Benchmark for 21H-SiC

### Lattice constant a
| source | value | notes |
|---|---|---|
| measured | 3.073 Å | α, 19-layer |
| HSE06 | 3.074 Å | calculated |
| r2SCAN | 3.079 Å | calculated |

### Lattice constant c
| source | value | notes |
|---|---|---|
| measured | 47.75 Å | α, 19-layer |
| HSE06 | 52.77 Å | calculated |
| r2SCAN | 52.86 Å | calculated |